formula  symmetry  system  method  remark  defect formation energy [eV]
NaAlPb2O6  R3  neutral aluminum-on-lead antisite (site 2 of 2), 40-site supercell, all Δμ = 0 relative to the elemental phases  DFT-LDA  doubtful: it includes the strain energy of another functional's geometry  -2.78